GGA-PBEsol run on CCrNTi (Pmmm, #47) finished: DOS within ~0.4 eV of EF = 0.243 states/eV per atom, max. atomic spin moment ms = 2.048 μB